YAgS2 (P-421m) | PBEsol | K0 71 GPa
Sr3As2 (P-3m1, no. 164) | PBEsol | cell volume per atom 31.6 A^3/atom
GaPtZr (P63/mmc, no. 194) | r2SCAN | cell volume per atom 17.1 A^3/atom
ZnBe3Se4 (P-43m, no. 215) | PBEsol+D3 | calculated lowest direct bandgap 2.771 eV